DFT results

Task: estimate the MACE-MPA-0 (machine-learned potential) result for C5VW4 (P-6m2).
Answer: V/N 10 Å^3/atom

Q: What does DFT (PBE) give for ordered Sn0.125Ge0.875 (Pmm2)?
A: The softest optical mode frequency at q = 0 (negative if unstable) is 56.15 cm^-1.